Computed values

La3RhAg (space group P-1)
functional: r²SCAN
average atomic basin volume of lanthanum from Bader analysis: 27.7 Å^3
average atomic basin volume of rhodium from Bader analysis: 28.9 Å^3
average atomic basin volume of silver from Bader analysis: 34.4 Å^3

Mn₃Al₉Ge (space group P6₃/mmc, #194)
functional: r²SCAN
average atomic basin volume of manganese from Bader analysis: 19.7 Å^3
average atomic basin volume of aluminum from Bader analysis: 12.7 Å^3
average atomic basin volume of germanium from Bader analysis: 17.9 Å^3

Mg5Al(OH)13·4H2O (space group P1)
functional: r2SCAN+rVV10
average atomic basin volume of magnesium from Bader analysis: 4.6 Å^3
average atomic basin volume of aluminum from Bader analysis: 3.3 Å^3
average atomic basin volume of oxygen from Bader analysis: 16.4 Å^3
average atomic basin volume of hydrogen from Bader analysis: 2.2 Å^3

ordered GeTe₀.₅Se₀.₅ (space group Pm, #6)
functional: r2SCAN+rVV10
average atomic basin volume of germanium from Bader analysis: 20.3 Å^3
average atomic basin volume of tellurium from Bader analysis: 32.5 Å^3
average atomic basin volume of selenium from Bader analysis: 28.8 Å^3

Li₃Ba₂TaN₄ (space group C2/c, #15)
functional: r²SCAN
average atomic basin volume of lithium from Bader analysis: 3.4 Å^3
average atomic basin volume of barium from Bader analysis: 25.3 Å^3
average atomic basin volume of tantalum from Bader analysis: 12.1 Å^3
average atomic basin volume of nitrogen from Bader analysis: 20.3 Å^3

In₂(C₂O₄)(SeO₃)₂·4H₂O (space group P-1, #2)
functional: r2SCAN+rVV10
average atomic basin volume of indium from Bader analysis: 11.3 Å^3
average atomic basin volume of hydrogen from Bader analysis: 1.8 Å^3
average atomic basin volume of carbon from Bader analysis: 4.5 Å^3
average atomic basin volume of selenium from Bader analysis: 15.8 Å^3
average atomic basin volume of oxygen from Bader analysis: 15.5 Å^3

Ba2PbTe3 (space group Immm)
functional: r2SCAN+rVV10
average atomic basin volume of barium from Bader analysis: 29.2 Å^3
average atomic basin volume of lead from Bader analysis: 29.8 Å^3
average atomic basin volume of tellurium from Bader analysis: 51.1 Å^3

La₂Zn₃Sn₃ (space group Pmmm, #47)
functional: r²SCAN
average atomic basin volume of lanthanum from Bader analysis: 22.8 Å^3
average atomic basin volume of zinc from Bader analysis: 20.8 Å^3
average atomic basin volume of tin from Bader analysis: 29.6 Å^3

Ba₃In₄Bi₂ (space group C2/m, #12)
functional: r2SCAN+rVV10
average atomic basin volume of barium from Bader analysis: 29.9 Å^3
average atomic basin volume of indium from Bader analysis: 33.3 Å^3
average atomic basin volume of bismuth from Bader analysis: 46.2 Å^3

Li₄Re₃O₈ (space group R-3m, #166)
functional: r²SCAN
average atomic basin volume of lithium from Bader analysis: 3.0 Å^3
average atomic basin volume of rhenium from Bader analysis: 10.6 Å^3
average atomic basin volume of oxygen from Bader analysis: 13.2 Å^3

CaNiGe₂ (space group Immm, #71)
functional: r²SCAN
average atomic basin volume of calcium from Bader analysis: 13.1 Å^3
average atomic basin volume of nickel from Bader analysis: 15.6 Å^3
average atomic basin volume of germanium from Bader analysis: 21.5 Å^3

Y₄SnBiSe₂ (space group P2/m, #10)
functional: r2SCAN+rVV10
average atomic basin volume of yttrium from Bader analysis: 16.8 Å^3
average atomic basin volume of tin from Bader analysis: 40.8 Å^3
average atomic basin volume of bismuth from Bader analysis: 41.6 Å^3
average atomic basin volume of selenium from Bader analysis: 34.0 Å^3

La₃IrAg (space group Pnma, #62)
functional: r²SCAN
average atomic basin volume of lanthanum from Bader analysis: 26.4 Å^3
average atomic basin volume of iridium from Bader analysis: 33.5 Å^3
average atomic basin volume of silver from Bader analysis: 36.0 Å^3

Rh3Sn (space group I4/mmm)
functional: r²SCAN
average atomic basin volume of rhodium from Bader analysis: 15.4 Å^3
average atomic basin volume of tin from Bader analysis: 14.3 Å^3

ScHf₃Sn₂C₂ (space group P3m1, #156)
functional: r²SCAN
average atomic basin volume of scandium from Bader analysis: 10.8 Å^3
average atomic basin volume of hafnium from Bader analysis: 13.8 Å^3
average atomic basin volume of tin from Bader analysis: 28.8 Å^3
average atomic basin volume of carbon from Bader analysis: 15.1 Å^3

Nb₂RhIrSn₂ (space group Pm, #6)
functional: r²SCAN
average atomic basin volume of niobium from Bader analysis: 15.4 Å^3
average atomic basin volume of rhodium from Bader analysis: 21.6 Å^3
average atomic basin volume of iridium from Bader analysis: 24.5 Å^3
average atomic basin volume of tin from Bader analysis: 20.7 Å^3

Sc4ZrRu (space group P4/mmm)
functional: r²SCAN
average atomic basin volume of scandium from Bader analysis: 15.9 Å^3
average atomic basin volume of zirconium from Bader analysis: 37.8 Å^3
average atomic basin volume of ruthenium from Bader analysis: 31.3 Å^3

SrGa₃Ge (space group I4mm, #107)
functional: r²SCAN
average atomic basin volume of strontium from Bader analysis: 19.6 Å^3
average atomic basin volume of gallium from Bader analysis: 20.9 Å^3
average atomic basin volume of germanium from Bader analysis: 25.1 Å^3

CaY₅Rh₆ (space group Immm, #71)
functional: r²SCAN
average atomic basin volume of calcium from Bader analysis: 12.5 Å^3
average atomic basin volume of yttrium from Bader analysis: 14.5 Å^3
average atomic basin volume of rhodium from Bader analysis: 25.5 Å^3

Li₃CaVN₃ (space group R-3, #148)
functional: r²SCAN
average atomic basin volume of lithium from Bader analysis: 3.1 Å^3
average atomic basin volume of calcium from Bader analysis: 12.9 Å^3
average atomic basin volume of vanadium from Bader analysis: 10.3 Å^3
average atomic basin volume of nitrogen from Bader analysis: 19.2 Å^3

SrNiPd₂In₄ (space group R-3m, #166)
functional: r²SCAN
average atomic basin volume of strontium from Bader analysis: 22.0 Å^3
average atomic basin volume of nickel from Bader analysis: 14.3 Å^3
average atomic basin volume of palladium from Bader analysis: 22.6 Å^3
average atomic basin volume of indium from Bader analysis: 23.2 Å^3

Rb₂RhF₅ (space group P4/mmm, #123)
functional: r²SCAN
average atomic basin volume of rubidium from Bader analysis: 25.4 Å^3
average atomic basin volume of rhodium from Bader analysis: 11.5 Å^3
average atomic basin volume of fluorine from Bader analysis: 15.2 Å^3

C₉H₁₅NO₂ (space group P1, #1)
functional: r2SCAN+rVV10
average atomic basin volume of carbon from Bader analysis: 7.9 Å^3
average atomic basin volume of hydrogen from Bader analysis: 6.5 Å^3
average atomic basin volume of oxygen from Bader analysis: 18.0 Å^3
average atomic basin volume of nitrogen from Bader analysis: 12.9 Å^3

KAu(IO₃)₄ (space group C2, #5)
functional: r²SCAN
average atomic basin volume of potassium from Bader analysis: 20.3 Å^3
average atomic basin volume of gold from Bader analysis: 18.8 Å^3
average atomic basin volume of iodine from Bader analysis: 16.7 Å^3
average atomic basin volume of oxygen from Bader analysis: 15.6 Å^3